First-principles data

bulk polar orthorhombic (Pca21) Hf0.5Zr0.5O2 by LDA on r²SCAN+rVV10 geometries (remark: not checked against measurements) -> energy relative to the bulk monoclinic (P21/c) phase 43.3 meV per cation
bulk cubic P-43m HfO2 by one-shot HSE06 on r²SCAN+rVV10 orbitals and geometries (remark: not checked against measurements) -> energy relative to the bulk monoclinic (P21/c) phase 184.8 meV per cation
bulk cubic (Fm-3m) ZrO2 by PBEsol on r²SCAN+rVV10 geometries (remark: not checked against measurements) -> energy relative to the bulk monoclinic (P21/c) phase 143.3 meV per cation